{"formula": "GdCm(PO₄)₂", "sg": "I4̄m2, #119", "xc": "DFT (r2SCAN)", "volume [Å³/atom]": 12.7}
{"formula": "Au5In6", "sg": "C2/m", "xc": "DFT (r2SCAN)", "volume [Å³/atom]": 24.5}